First-principles data

tetragonal (P42/nmc) Hf0.5Zr0.5O2 with Al on 6.25% of the cation sites, Ti on 3.12% of the cation sites and compensating vacancies on 1.56% of the O sites, stress-free, one quasi-random Zr15Hf14Al2TiO63 cell | DFT-LDA (remark: not checked against measurements; the tetragonal cell is distorted, and is tetragonal only on average) | pseudocubic short-axis length: 5.007 angstrom | intermediate pseudo-cubic cell parameter: 5.017 angstrom | longest pseudocubic axis: 5.123 angstrom
antipolar Pbca-Hf₀.₅Zr₀.₅O₂ with 3.12% of the host cations replaced by calcium and 3.12% by tungsten, stress-free, one quasi-random Hf15Zr15CaWO64 cell | r²SCAN (remark: not checked against measurements) | pseudocubic short-axis length: 5.029 angstrom | intermediate pseudo-cubic cell parameter: 5.086 angstrom | longest pseudocubic axis: 5.249 angstrom